Calculated properties

r²SCAN run on V_O + S near the interface of amorphous Al2O3 on beta-Ga2O3(-201), d_int = 1.1 Å (in a-Al2O3, from interface #1) (remark: one site in one model; includes a wider rearrangement of the stack; the same calculation in HSE06 missed its lab check) finished: (+2/0) CTL referenced to the VBM of β-Ga2O3 = 1.15 eV